When Ba1 Ca2 O1 Sb2 Sr1 (I4mm) is calculated with RS-DDH, the calculated direct band gap is 1.339 eV.

We ran DFT (LDA) on Al1 In1 Ni2 Pd2 Ti2 (P-4m2) and found that its DOS within ~0.2 eV of EF is 0.800 states/eV per atom.

We ran DFT-PBEsol on the lanthanum copper mercury silicide LaCu2HgSi (I4mm) (with the lattice vectors of LaZn2HgSi) and found that its DOS within ~0.2 eV of EF is 0.555 states/eV per atom.

We ran HSE06+D3 on CF4 phase II and found that its calculated band gap is 11.81 eV.